Within mBJ, InRbF₂Cl₂ [P4/mmm] is found to have a threshold energy for strong absorption (10 per micrometer) of 7.174 eV, a reflectivity at 589 nm of 3.705 %, a n at 589 nm of 1.477, an absorption index k at 589 nm of 0.000, a n at 193 nm of 1.700 and an absorption index k at 193 nm of 0.058.

Ga₂CuAgO₄ [P6̄m2] ((0001) in-plane biaxial strain of -2.4%) was studied in PET-OMat-S (machine-learned potential) (remark: without LO-TO splitting), where its highest phonon wavenumber at q = 0 (without LO–TO splitting) equals 707 1/cm.

Within PBEsol, MgTi [P4/nmm] (remark: without LO-TO splitting) is found to have a highest phonon wavenumber at q = 0 (without LO–TO splitting) of 281 1/cm.

Within HSE06, B2 InRh ((110) in-plane biaxial strain of -0.8%) is found to have a theoretical VBM–CBM gap of 0.00 eV.

Within PBEsol, Ga2Al5P7 [R3m] is found to have a formation enthalpy of -0.53 eV per atom.

Within PBEsol, Zn₄SrBa [Immm] (remark: without LO-TO splitting) is found to have a highest phonon wavenumber at q = 0 (without LO–TO splitting) of 155 1/cm.

Within vdW-DF2, AlW [Fd3̄m] is found to have a lowest Γ-point phonon frequency excluding acoustic modes (imaginary reported as negative) of 135.5 1/cm.

Within PBEsol, PtSrBaI [P2₁/m] (remark: without LO-TO splitting) is found to have a highest phonon wavenumber at q = 0 (without LO–TO splitting) of 133 1/cm.

Within rVV10, BiSeBr [P2₁/m] (+3.38% [010]/[100] shear strain) is found to have a strain energy of 0.903 meV/atom and a shearing stress of 0.260 GPa.

CdSrCs₂Cl₆ [Fm3̄m] ((110) in-plane biaxial strain of +0.8%) was studied in PET-OMAD-S (machine-learned potential), where its strain energy equals 0.523 meV/atom and its mean in-plane stress σ_∥ (positive = tensile) equals 0.331 GPa.

Within HSE12s, ScZr4Zn [Cmmm] (on the lattice of ScZr4Mg) is found to have a theoretical VBM–CBM gap of 0.00 eV.

CrB-type YSi [Cmcm] was studied in HSE06 (remark: without LO-TO splitting), where its highest phonon wavenumber at q = 0 (without LO–TO splitting) equals 350 1/cm.

HgSn₄SeTe₄ [R3m] was studied in r2SCAN, where its density of states within about 0.2 eV of the Fermi energy equals 0.155 states/eV per atom.

Ga₃MoSc₂ [R3̄m] was studied in PET-OMAD-S (machine-learned potential), where its elastic modulus C44 equals 68.43 GPa, its highest zone-center phonon frequency of the computed cell equals 320.4 1/cm, its Hill-averaged Poisson ratio equals 0.271, its polycrystalline longitudinal sound velocity equals 5.328 km s⁻¹, its aggregate shear-wave velocity V_S equals 2.986 km s⁻¹ and its θ_D from elastic constants equals 384.0 K.

Within r2SCAN, AlCaSi [Cmcm] is found to have a density of states within about 0.2 eV of the Fermi energy of 0.422 states/eV per atom, a Drude plasma energy ħω_p averaged over directions of 4.613 eV and a direction-averaged ρλ of 16.22 10⁻¹⁶ Ω m².

W3VC4 [Cmm2] was studied in PBEsol+DMFT, where its largest paramagnetic-state d-shell local moment at long times equals 0.111 Bohr magnetons, its max. d-shell μ_inst equals 1.735 Bohr magnetons and its mass enhancement m*/m equals 1.052.